Computed values

compound; system; method; remark; result
a parallel bilayer of H-MoTe2 in AbA BcB stacking; at +4% biaxial strain, sites lettered from the bottom, anions in capitals; r²SCAN+rVV10; not checked against measurements; "interlayer gap Δz between the interfacial atomic planes 3.463 Å; ΔV (top vacuum − bottom vacuum) -70.4 mV; rigid-layer shear mode frequency 15.6 cm⁻¹; interlayer breathing frequency ωLB in the rigid-layer model 24.0 cm⁻¹; splitting between the two highest valence bands at K 77 meV; avg. ESP at upper-layer atoms minus avg. ESP at lower-layer atoms -68.4 mV"
vdW heterojunction of 1L MgCl2 on 1L H-MoTe2 with antiparallel AbA-BaC stacking order; atomic planes listed from the bottom, A/B/C for anions, layers strained to share one in-plane unit cell; rev-vdW-DF2; "not checked against measurements; sensitive to the choice of valence shells"; interlayer gap Δz between the interfacial atomic planes 3.416 Å